DFT results

## orthorhombic Cu3AsTe4 [Pmn2_1, #31]
DFT-r2SCAN results
DOS near E_F (about ±0.4 eV): 0.399 states/eV per atom

## Sr2CaGa2Ge2 [Immm], (010) surface, 11.6 Å film
r2SCAN-L results
DOS near E_F (about ±0.2 eV): 0.365 states/eV per atom

## monoclinic YSc4In3N8 [Pm, #6], substitutional C on the N site (CN) (site 5 of 8), 1 in 16
GAM results
remark: doubtful: it includes the strain energy of another functional's geometry
substitution energy: 3.21 eV

## tetragonal NbRu5Al4 [P4/mmm, #123], (101)-oriented surface, 8.9 Å film
DFT-r2SCAN results
DOS near E_F (about ±0.2 eV): 0.568 states/eV per atom

## monoclinic Ti5Ru8Al3 [P2/m, #10], substitutional Cd on the Al site (CdAl) (site 2 of 2), 1 in 6
r2SCAN+SOC results
DOS near E_F (about ±0.4 eV): 0.452 states/eV per atom

## tetragonal GaAl4N5 [I-4, #82], (100)-oriented surface, 13.9 Å film
rev-vdW-DF2 results
E_vac − E_VBM: 5.91 eV

## Mn2Ga2Se5 [P-3m1]
optB86b-vdW results
remark: not the ground state; doubtful
spin polarization near the Fermi level: 3.92 %

## trigonal Zr6C2N [P-31m, #162]
DFT-HSE06 results
remark: doubtful: the cell's symmetry or starting geometry may have kept it from a lower structure
DOS near E_F (about ±0.4 eV): 0.591 states/eV per atom

## orthorhombic Ba2GaSe [Cmcm, #63], (100)-oriented surface, 9.4 Å film
vdW-DF-C09 results
remark: doubtful: it includes the strain energy of another functional's geometry
surface formation energy: 0.85 J m⁻²

## monoclinic Rb2TiBr4I2 [C2/m, #12], (001)-oriented surface, 12.4 Å film
DFT-r2SCAN results
surface formation energy: 0.07 J m⁻²

## fergusonite gadolinium tantalate [C2/c, #15], (010)-oriented surface, 5.5 Å film
DFT-HSE06 results
magnetization M: 1.17 Bohr magnetons per atom

## monoclinic TiSn3S2Se6 [Cm, #8], two-dimensional (2D) nanosheet, 1 layer
r2SCAN+D3(BJ) results
electron affinity (EA): 5.88 eV